DFT results

formula & symmetry & system & functional & remark & result \\
\hline
Si(100)-(2×1) with two Cl per dimer, one on each dimer atom & - & reaction B2H6 → B2H5* + H* (opening one of the surface's Si-Si bonds), A = 1.18 nm² per cell & rev-vdW-DF2//r²SCAN+rVV10 & not checked against measurements & reaction energy (from the separated reactants to the adsorbed products) 0.87 eV \\
amorphous In-Ga-Zn oxide (In:Ga:Zn = 1:3:2) & - & O atom (bonded to 2 Ga and 2 Zn; 3.98 Å from the defect) at an O vacancy holding two H (charge +2; as one H on metal and a hydroxyl; the missing O was bonded to 1 In, 1 Ga and 2 Zn; nearest metals Ga at 1.7 Å, Zn at 2.1 Å, Zn at 2.3 Å, In at 2.8 Å and Ga at 3.5 Å) & HSE06 on r²SCAN geometries & such values missed their lab check; a learned potential made the glass & quadrupole coupling C_Q of ¹⁷O 1.29 MHz \\
a-In-Zn-O (cation ratio In:Zn = 1:3) & - & O atom (bonded to 4 Zn; to 5 Zn without the defect; 1.77 Å from the defect) at an O vacancy holding two H (charge +2; as one H on metal and a hydroxyl; the missing O was bonded to 2 In and 2 Zn; nearest metals Zn at 1.8 Å, Zn at 2.3 Å, In at 2.5 Å, In at 2.6 Å and Zn at 2.8 Å) & r2SCAN & such values missed their lab check; a learned potential made the glass & quadrupole coupling C_Q of ¹⁷O -3.27 MHz; field-gradient asymmetry η 0.76 \\
rutile SnO2 & P42/mnm & Ga on Sn's site next to Ta on Sn's site, charge 0 & r2SCAN & - & Bader charge of O (mean over 2 atoms 1.3 Å from the defect's centre) -1.24 e; Bader charge of O (mean over 2 atoms 2.5 Å from the defect's centre) -1.27 e; Bader charge of O (mean over 2 atoms 2.6 Å from the defect's centre) -1.28 e; Bader charge of O (mean over 2 atoms 3.3 Å from the defect's centre) -1.29 e; Bader charge of O (mean over 2 atoms 3.5 Å from the defect's centre) -1.29 e; Bader charge of O (mean over 2 atoms 3.9 Å from the defect's centre) -1.29 e \\